Calculated properties

We ran a mean-field microkinetic model on RPBE//rev-vdW-DF2 (worse than guessing on published processes) on thermal ALD of Al3Sc on Al/Sc-terminated Al3Sc(111) from ScCp2Cl, then Al(CH3)3 (doses: 10 Pa for 2 s then 100 Pa for 10 s, with 5 s purges) (remark: this model missed its lab check; the model has no sink for the precursor's carbon, so any that stays limits growth; no growth of Al3Sc, with solid C favoured; that may be false, as this functional puts deposition too far uphill; not yet steady) and found that its net Al loading per cycle at T = 200 °C is 0.00 atoms/nm² and its net Sc loading per cycle at T = 200 °C is 0.00 atoms/nm².